Simulation summary

When orthorhombic Al₃Ru₄Nb (space group Cmmm) ((100) in-plane biaxial strain of -1.6%) is calculated with rMS-RPBEl, the calculated band gap is 0.00 eV.
When rhombohedral Mn₃CrW₂ (space group R3̄m) is calculated with LDA, the calculated band gap is 0.00 eV.
When NbNi3 (space group Pmmn) is calculated with optB88-vdW, the calculated band gap is 0.00 eV.
When monoclinic CuSiS₂Se (space group C2/m) ((001) in-plane biaxial strain of +2.4%) is calculated with rev-vdW-DF2, the calculated band gap is 0.00 eV.
We ran MS-B86bl on Ga2SeS (space group P21/m) and found that its calculated band gap is 1.68 eV.
When orthorhombic TiSiO₄ (space group Cmmm) is calculated with GW (G0W0 from HSE06), the calculated band gap is 3.30 eV.
We ran HSE06 on hexagonal CoRuMo (space group P6₃/mmc) and found that its calculated band gap is 0.00 eV.
We ran HSE06+D3(BJ) on hexagonal Ta₂WS₄Se₂ (space group P6̄m2) and found that its calculated band gap is 0.00 eV.